We ran r2SCAN+rVV10 on CsCuPaS$_{4}$ (P2$_{1}$/m) and found that its 400–700 nm absorption cross section per volume of a sphere in water in the small-particle limit is 18 μm²/μm³ and its 700–1350 nm absorption cross section per volume of a sphere in water in the small-particle limit is 5.1 μm²/μm³.

We ran r2SCAN+rVV10 on Ca(OH)Cl·4H$_{2}$O (P$\bar{1}$) and found that its conduction-band effective mass is 0.51 m₀.

When YRhO$_{3}$ (Pnma) is calculated with r2SCAN, the G is 77.6 GPa, the E is 207 GPa, the Poisson's ratio σ is 0.33, the D$_{calc}$ is 6.99 g/cc, the bulk modulus −V(∂P/∂V) is 201 GPa and the elastic anisotropy index Aᵁ is 0.89.

When Ca$_{2}$SnBi$_{5}$ (Cmmm) is calculated with r2SCAN+rVV10, the G is 9.0 GPa, the E is 25.5 GPa, the Poisson's ratio σ is 0.42, the D$_{calc}$ is 8.73 g/cc, the bulk modulus −V(∂P/∂V) is 50.7 GPa and the elastic anisotropy index Aᵁ is 3.7.